compound, space group, case, functional, remark, result
tetragonal Mg₆InAl intermetallic, "P4/mmm, no. 123", "Ag substituting for Mg (AgMg) (next to 2 Al, 2 In and 8 Mg), 16.7% Ag doping", HSE06, -, electronic density of states near the Fermi level (within about 0.4 eV) 0.345 states/eV per atom
Ag3Cu7, Pmmm, "(110) surface, 8.1 Å film", PBEsol, "doubtful: the cells may differ in a second way, such as a distortion that only some of them made, so their differences needn't come from the stated change", specific surface energy 1.45 J/m2
monoclinic NbMo₅ intermetallic, "C2/m, no. 12", -, r2SCAN, -, electronic density of states near the Fermi level (within about 0.4 eV) 0.529 states/eV per atom; G_VRH 117.0 GPa; isotropic Young's modulus in the Voigt–Reuss–Hill (VRH) scheme 304.7 GPa; Poisson's ratio from the Hill-averaged bulk and shear moduli 0.302; longitudinal sound speed in the polycrystalline material 6.450 km s⁻¹; transverse acoustic velocity v_T in polycrystalline form 3.433 km s⁻¹
Ni4Si, I4/m, "(110) surface, 7.7 Å film", HSE06, -, calculated VBM–CBM gap 0.00 eV
FrRbO4, C2/m, -, MN15-L, -, electronic density of states near the Fermi level (within about 0.4 eV) 1.327 states/eV per atom
Sr3ZnIn, Cmcm, "(001) surface, 11.3 Å film", r²SCAN+D3(BJ)-ATM+SOC, -, electronic density of states near the Fermi level (within about 0.2 eV) 0.569 states/eV per atom
KCrTe2, R-3m, -, r²SCAN+rVV10, -, highest spin moment of any atom 3.378 μ_B
ScPd4ZnGa2, Immm, -, MS1, doubtful: it includes the strain energy of another functional's geometry, ΔH_f -0.75 eV per atom
tetragonal Ga₄PAs₂Sb, "I4̄, no. 82", -, PET-OMat-S (machine-learned potential), -, volume 24.5 A^3/atom
tetragonal Y₅CuIn₄ intermetallic, "P4/mmm, no. 123", "(110) surface plane, 9.9-Å-thick slab", HSE06, -, E_vac − E_F 3.47 eV
tetragonal Zr₆MoRh intermetallic, "I4/mmm, no. 139", "(100) surface plane, 11.6-Å-thick slab", r²SCAN+D3(BJ)-ATM, -, electronic density of states near the Fermi level (within about 0.2 eV) 1.077 states/eV per atom
orthorhombic La₂Rh₂Au intermetallic, "Cmmm, no. 65", "(110) surface plane, 11.4-Å-thick slab", r²SCAN+SOC, -, electronic density of states near the Fermi level (within about 0.2 eV) 0.546 states/eV per atom
orthorhombic strontium tantalum niobium oxide (Sr₄TaNb₃O₁₄), "Amm2, no. 38", -, r2SCAN, -, average electron effective mass 0.71 m_0
rhombohedral Ag₂Cu₇ intermetallic, "R3̄, no. 148", "(112̄0) surface plane, 4.6-Å-thick slab", HSE06, doubtful, electronic density of states near the Fermi level (within about 0.2 eV) 0.239 states/eV per atom
AgZn4, I4/mmm, "neutral Zn vacancy (next to 12 Zn), 25-atom cell", HISS, -, electronic density of states near the Fermi level (within about 0.4 eV) 0.216 states/eV per atom
hexagonal zirconium iron arsenide (Zr₆FeAs₂), "P6̄2m, no. 189", "Pb substituting for As (PbAs), substitution level 1/6", PBEsol, -, electronic density of states near the Fermi level (within about 0.4 eV) 0.922 states/eV per atom
ZnAl2O4 spinel, Fd-3m, "V substituting for Zn, 1 in 8", r2SCAN, -, length of lattice vector a 8.098 Å; mean distance between the dopant and its 4 nearest neighbours 1.997 Å; volume change per atom 0.723 %
Ba4Sb3, I-43d, "Sr substituting for Ba, 1 in 16", HSE06, -, electronic density of states near the Fermi level (within about 0.4 eV) 0.835 states/eV per atom
hexagonal magnesium rhodium silicide (Mg₂RhSi), "P6₃/mmc, no. 194", "(101̄0) surface plane, 7.2-Å-thick slab", r2SCAN, -, average nearest-neighbor distance 2.529 Å; slab thickness d between the centres of the outermost atoms 5.838 Å; closest atom–atom distance 2.309 Å
monoclinic Se₄TeO, "C2, no. 5", -, rev-vdW-DF2, doubtful, strong optical absorption onset E_onset at 10 μm⁻¹ 1.390 eV; optical constant n at 589 nm 4.583
triclinic Sc₂BiSbTe₆, "P1, no. 1", "Ti substituting for Sc (TiSc) (site 2 of 2), substitution level 1/6", HSE06+D3(BJ), -, calculated largest E_g near the Fermi energy 0.894 eV; calculated energy gap between occupied and unoccupied states 0.894 eV; net μ_spin per cell 1 μ_B; highest spin moment of any atom 0.972 μ_B
orthorhombic WAl₃ intermetallic, "Pmm2, no. 25", "neutral W on the Al site (WAl) (site 1 of 3), 32-atom simulation cell, Al-rich chemical potentials", rev-vdW-DF2, doubtful: it includes the strain energy of another functional's geometry, ΔE_f 1.32 eV
rhombohedral Hf₃ZrCN₂, "R3m, no. 160", "(112̄0) surface plane, 8.0-Å-thick slab", HSE06, -, E_vac − E_F 3.38 eV
trigonal CsLiTeBr₆, "P312, no. 149", -, AM05, -, average electron effective mass 1.81 m_0
hexagonal zinc telluride (ZnTe), "P6₄22, no. 181", "W substituting for Zn (WZn), substitution level 1/12", PBEsol+SOC, "doubtful: the moment doesn't fit the electron count, so bands are partly filled on this k-mesh", net μ_spin per cell 3.346 μ_B; highest spin moment of any atom 2.125 μ_B; highest atom-resolved orbital moment m_L in absolute value 0.170 μ_B
cubic copper platinum antimonide (CuPtSb), "F4̄3m, no. 216", "(110) surface plane, 10.7-Å-thick slab", r2SCAN, -, electronic density of states near the Fermi level (within about 0.2 eV) 0.512 states/eV per atom
monoclinic magnesium cadmium zinc sulfide (Mg₂CdZn₃S₆), "Cm, no. 8", "neutral Cd on the Mg site (CdMg) (site 2 of 2), calculated in a cell of 24 atoms", HSE06, -, average nearest-neighbor outward relaxation at the defect site 0.076 Å; largest atomic shift in the host crystal 0.085 Å
rhombohedral Ba₃Au intermetallic, "R3̄m, no. 166", "(112̄0) surface plane, 6.9-Å-thick slab", LDA, -, electronic density of states near the Fermi level (within about 0.2 eV) 0.759 states/eV per atom
YNi₂Cu₄ intermetallic, -, "(101) surface slab, ~8 Å thick, indexed on the ordered crystal's axes, outermost Cu replaced by Pd", r2SCAN, -, calculated VBM–CBM gap 0.00 eV
Sc2Co3Al, R-3m, "Si substituting for Al, 1 in 4", MACE-MPA-0 (machine-learned potential), -, substitution energy E_sub -1.02 eV
monoclinic Mg₈YZn₄ intermetallic, "C2/m, no. 12", "neutral Mg-site vacancy (VMg) (site 2 of 4), 52-site supercell, all Δμ = 0 relative to the elemental phases", r2SCAN, doubtful, ΔE_f 1.16 eV
tetragonal CuSO₄, "P4̄2c, no. 112", -, HSEsol, -, magnetic moment 0.17 μB per atom